Simulation summary

Ni<sub>5</sub>Ir<sub>3</sub> [P4/mmm] by DFT (r2SCAN) → width of the energy range where the principal components of Re ε differ in sign 0.00 eV, mean imaginary part of the interband dielectric function from 800 to 2500 nm 72